Calculated properties

Q: What does DFT (r2SCAN) give for SnPbZrTiO6 (space group Imm2) (remark: doubtful)?
A: The mean electron mass is 0.98 electron masses.

Task: estimate the DFT (PBEsol) result for the (110) surface of CsCl-type RuSi (space group Pm-3m) (12.4 Å film).
Answer: density of states within about 0.2 eV of the Fermi level 0.281 states/eV per atom

Task: estimate the PBE+D3(BJ) result for an atomically thin sheet of monoclinic niobium oxide diiodide (space group C2, No. 5) (1-layer slab).
Answer: electron affinity 4.42 eV

Task: estimate the DFT (PBEsol) result for the (112̄0) face of 2H-aluminum phosphide (7.7 Å thin film).
Answer: ionization potential 5.89 eV

Q: What does PET-OMAD-S (machine-learned potential) give for trigonal ordered Mg₀.₅Zn₀.₅S₀.₇₅Se₀.₂₅ (space group P3m1, No. 156)?
A: The energy of formation is -1.07 eV per atom.

Task: estimate the DFT-LDA result for the (001) face of bcc iron (space group Im3̄m, No. 229) (7.1 Å thin film).
Answer: density of states within about 0.2 eV of the Fermi level 1.319 states/eV per atom, spin polarisation near the Fermi level -29.31 % and largest spin moment on one atom 2.846 μB

Q: What does HSE06@PBE give for the (100) face of tetragonal ordered Sn₀.₅Si₀.₅O₂ (space group I4̄, No. 82) (7.9 Å thin film)?
A: The electron affinity is 4.92 eV.

Q: What does HSE06@PBE give for the (001) face of α-lead fluoride (7.6 Å thin film)?
A: The calculated smallest direct gap is 5.844 eV.
Experiment gives bulk PbF2 (CaF2 type, Fm-3m) a band gap of 5.0 eV (approximate).

Task: estimate the DFT (r2SCAN) result for substitutional aluminum on the silicon site (next to 3 Hf, 2 Si and 4 Ti) in orthorhombic ordered Hf₀.₅Ti₀.₅Si (space group Pmn2₁, No. 31) (1 out of 16).
Answer: substitution energy 0.74 eV

Task: estimate the DFT (PBE) result for neutral hydrogen in an interstitial position in tetragonal ordered In₀.₈₇₅Al₀.₁₂₅N (space group P4̄2m, No. 111) (supercell of 32 atoms).
Answer: largest shift of a host atom 0.226 Å

Task: estimate the DFT (PBE) result for the (112̄0) face of LiNbO3-type lithium tantalate (7.7 Å thin film) (remark: doubtful: it includes the strain energy of another functional's geometry).
Answer: surface energy 1.33 J/m²

Q: What does DFT (r2SCAN) give for the (112̄0) face of trigonal MoHfCN (space group P3m1, No. 156) (4.5 Å thin film)?
A: The density of states within about 0.2 eV of the Fermi level is 0.691 states/eV per atom.

Q: What does MACE-MPA-0 (machine-learned potential) give for the (001) surface of Ni2Cu3 (space group C2/m) (4.0 Å film)?
A: The surface energy is 2.18 J/m².

Q: What does PBE+D3(BJ) give for an atomically thin sheet of rhombohedral thallium(I) oxide (space group R3̄m, No. 166) (2 ML)?
A: The cleavage energy is 0.41 J/m².

Task: estimate the PBE+D3(BJ) result for a neutral tantalum-site vacancy in trigonal PtTaS₂Se₂ (space group P3̄m1, No. 164) (supercell of 24 atoms).
Answer: mean outward shift of the defect site's first shell of neighbours -0.088 Å and largest shift of a host atom 0.110 Å

Task: estimate the DFT (r2SCAN) result for orthorhombic CuPtO₂ (space group Pmna, No. 53).
Answer: density of states within about 0.2 eV of the Fermi level 0.515 states/eV per atom

Q: What does DFT (PBE) give for substitutional tin on the gallium site (site 1 of 3) in rhombohedral Ga₇Te₁₀ (space group R32, No. 155) (1 out of 14)?
A: The substitution energy is 1.03 eV.

Q: What does MACE-MPA-0 (machine-learned potential) give for monoclinic TiHf₂Si₃O₁₂ (space group P2, No. 3)?
A: The bulk modulus is 64 GPa.

Task: estimate the r2SCAN+D3(BJ) result for an atomically thin sheet of monoclinic Bi₅SbTe₉ (space group Cm, No. 8) (1-layer slab).
Answer: mean distance to the nearest neighbour 3.068 Å, height between the outermost atoms 7.548 Å, lattice constant a 4.359 Å and lattice constant b 22.64 Å

Task: estimate the DFT (PBE) result for a neutral nitrogen-site vacancy (next to 3 Ga and 1 Sc) in trigonal Al₂ScGa₃N₆ (space group P31m, No. 157) (supercell of 36 atoms).
Answer: mean outward shift of the defect site's first shell of neighbours -0.063 Å and largest shift of a host atom 0.125 Å

Q: What does DFT (PBEsol) give for the (100) surface of In2AlN3 (space group Cmc21) (15.3 Å film)?
A: The electron affinity is 4.44 eV.

Q: What does DFT (r2SCAN) give for substitutional phosphorus on the sulfur site in O3-type sodium chromium disulfide (1 out of 14)?
A: The substitution energy is 2.53 eV.

Task: estimate the DFT (PBEsol) result for neutral indium on the gallium site (next to 1 As and 3 P) in trigonal ordered In₀.₅Ga₀.₅P₀.₅As₀.₅ (space group P3m1, No. 156) (supercell of 32 atoms).
Answer: mean outward shift of the defect site's first shell of neighbours 0.120 Å and largest shift of a host atom 0.163 Å

Task: estimate the DFT-LDA result for rhombohedral Ir₃Zr₂Li₃B (space group R3m, No. 160) (remark: doubtful).
Answer: density of states within about 0.4 eV of the Fermi level 0.484 states/eV per atom

Task: estimate the DFT (PBEsol) result for a neutral Zn vacancy in ZnSiO3 (space group R32) (40-atom cell).
Answer: mean outward shift of the defect site's first shell of neighbours 0.044 Å and largest shift of a host atom 0.347 Å

Q: What does DFT (PBEsol) give for cubic HfCaSrGeO₆ (space group F4̄3m, No. 216) (remark: doubtful)?
A: The hole mass (harmonic mean over directions) is 1.135 m_e.

Task: estimate the PBE+rVV10L result for the (100) face of orthorhombic MoTi (space group Cmmm, No. 65) (11.1 Å thin film).
Answer: density of states within about 0.2 eV of the Fermi level 1.362 states/eV per atom

Q: What does DFT-LDA give for rhombohedral zinc silicon nitride (space group R3m, No. 160) (remark: doubtful: it includes the strain energy of another functional's geometry)?
A: The energy of formation is -0.97 eV per atom.

Q: What does HSE06@PBE give for an atomically thin sheet of rhombohedral Sb₂Se₂Te (space group R3m, No. 160) (3 ML)?
A: The calculated band gap is 0.26 eV.

Q: What does rev-vdW-DF2 give for substitutional tin on the antimony site (site 1 of 2) in rhombohedral GeSb₂Se₄ (space group R3m, No. 160) (1 out of 8)?
A: The lattice constant a is 4.006 Å, the lattice constant c is 38.94 Å, the mean distance from the doped site to its 6 nearest neighbours is 2.950 Å and the change in volume per atom is -0.797 %.

Q: What does PBE0@PBE give for the (001) face of monoclinic CsBSe₃ (space group P2₁/c, No. 14) (5.9 Å thin film)?
A: The calculated smallest direct gap is 3.374 eV.

Task: estimate the DFT (PBEsol) result for substitutional indium on the zinc site (site 1 of 2) in rhombohedral ordered Mg₀.₂₅Cd₀.₂₅Zn₀.₅S (space group R3m, No. 160) (1 out of 8).
Answer: lattice constant a 3.963 Å, lattice constant c 38.79 Å, mean distance from the doped site to its 4 nearest neighbours 2.567 Å and change in volume per atom 2.749 %